We ran WC on trigonal InAl₂P₂As in P3m1, no. 156 and found that its harmonic mean of the directional hole effective masses is 0.219 m_0.
We ran r2SCAN on w-boron nitride and found that its harmonic mean of the directional hole effective masses is 0.662 m_0.
We ran SCAN on tetragonal Cs₂SnBr₄Cl₂ in I4/mmm, no. 139 (remark: doubtful) and found that its harmonic mean of the directional hole effective masses is 1.185 m_0.
We ran PBEsol on CuPt-ordered GaAlAs2 in R3m and found that its harmonic mean of the directional hole effective masses is 0.174 m_0, its modulus of rigidity (Hill average) is 41.23 GPa, its E_VRH is 103.5 GPa, its Poisson's ratio (Voigt–Reuss–Hill average) is 0.256 and its theoretical Vickers hardness (H_v, empirical model) is 6.226 GPa.
When tetragonal B₂SbP in P-4m2, no. 115 is calculated with PBEsol+D3(BJ), the harmonic mean of the directional hole effective masses is 0.239 m_0.
When delafossite silver indium oxide ((0001) biaxial strain, ε = -0.5%) is calculated with PBEsol (remark: doubtful: the gap is so narrow that the bands may be inverted), the harmonic mean of the directional hole effective masses is 0.835 m_0.
We ran rev-vdW-DF2 on burnt lime (uniaxially strained by -0.8% along [111]) and found that its harmonic mean of the directional hole effective masses is 0.832 m_0, its strain energy E_s is 0.523 meV per atom and its stress along the uniaxial loading direction (positive for tension) is -1.490 GPa.
We ran PBE on O3-NaScO2 in R-3m (+2% biaxial strain in the (0001) plane) (remark: doubtful) and found that its harmonic mean of the directional hole effective masses is 0.998 m_0.
We ran PBEsol on wurtzite ZnTe in P63mc (at 6 GPa) and found that its harmonic mean of the directional hole effective masses is 0.253 m_0. Measurements on ZnTe (F-43m) at ambient pressure find a hole mass of 0.68 m_e.
We ran MS2 on fluorite cadmium difluoride in Fm-3m, no. 225 and found that its harmonic mean of the directional hole effective masses is 2.778 m_0.
We ran WC on hexagonal KZnP in P-6m2, no. 187 and found that its harmonic mean of the directional hole effective masses is 0.240 m_0.
We ran PBEsol on rhombohedral GaBP₂ in R3m, no. 160 and found that its harmonic mean of the directional hole effective masses is 0.260 m_0, its modulus of rigidity (Hill average) is 80.58 GPa, its E_VRH is 194.9 GPa, its C11 is 212.6 GPa and its C12 is 51.94 GPa.
When rocksalt strontium monosulfide in Fm-3m, no. 225 (shear strain of +1.5% between the [001] and [110] directions) is calculated with PBE, the harmonic mean of the directional hole effective masses is 0.523 m_0, the strain energy E_s is 0.525 meV per atom and the τ is 0.402 GPa.
We ran r2SCAN on rhombohedral ZrSiC₂ in R3m, no. 160 and found that its harmonic mean of the directional hole effective masses is 0.830 m_0.
We ran PBE+D4 on cubic boron monoarsenide ((001) biaxial strain, ε = -1.5%) and found that its harmonic mean of the directional hole effective masses is 0.230 m_0, its strain energy E_s is 6.210 meV per atom and its average in-plane stress (tensile positive) is -4.983 GPa.
When cubic potassium metatantalate in Pm-3m, no. 221 (15 GPa) is calculated with PBE (remark: doubtful), the harmonic mean of the directional hole effective masses is 1.346 m_0.
We ran PBEsol on CuPt-ordered InGaP2 in R3m and found that its harmonic mean of the directional hole effective masses is 0.159 m_0, its modulus of rigidity (Hill average) is 39.84 GPa, its E_VRH is 101.3 GPa, its C11 is 131.7 GPa and its C12 is 45.95 GPa.
When aluminium nitride ((0001) biaxial strain, ε = +1%) is calculated with LDA, the harmonic mean of the directional hole effective masses is 0.656 m_0.
When wurtzite ZnO in P63mc (+1.5% biaxial strain in the (0001) plane) is calculated with PBEsol, the harmonic mean of the directional hole effective masses is 0.402 m_0, the strain energy E_s is 2.838 meV per atom and the average in-plane stress (tensile positive) is 3.135 GPa. Experiment gives unstrained ZnO (P63mc) a hole mass of 0.59 m_e (overall value).
We ran PBEsol on cubic sodium antimony hexafluoride in Fm-3m, no. 225 (+3% axial strain along [111] at fixed cross-section) (remark: doubtful) and found that its harmonic mean of the directional hole effective masses is 5.572 m_0.
When rhombohedral NaNCO in R3m, no. 160 ((0001) biaxial strain, ε = +0.75%) is calculated with PBEsol, the harmonic mean of the directional hole effective masses is 2.475 m_0, the strain energy E_s is 0.044 meV per atom and the average in-plane stress (tensile positive) is 0.282 GPa.
We ran revPBE on tetragonal Sc₂AlN₃ in I4/mmm, no. 139 (uniaxially strained by +4.5% along [001]) and found that its harmonic mean of the directional hole effective masses is 0.334 m_0, its strain energy E_s is 15.60 meV per atom and its stress along the uniaxial loading direction (positive for tension) is 9.579 GPa.
When rhombohedral digallium trisulfide in R-3c, no. 167 is calculated with r2SCAN, the harmonic mean of the directional hole effective masses is 0.575 m_0.
When trigonal CaAl₂C₂ in P-3m1, no. 164 is calculated with PBEsol, the harmonic mean of the directional hole effective masses is 0.467 m_0, the modulus of rigidity (Hill average) is 112.4 GPa, the E_VRH is 261.7 GPa, the C11 is 305.4 GPa and the C12 is 63.96 GPa.